Calculated properties

Q: What does r2SCAN+rVV10 give for InSnSe in P-3m1, no. 164 (absolute temperature 600 K)?
A: The cubic-to-harmonic force ratio in percent at classical thermal displacements is 28, the four-phonon share of heat-carrying phonon scattering in per cent is 27 and the Wigner coherence term as a percentage of total κL is 4.